DFT results

## MgTi3 (space group Pm-3m)
r2SCAN+rVV10 results
volume: 17.8 Å³ per atom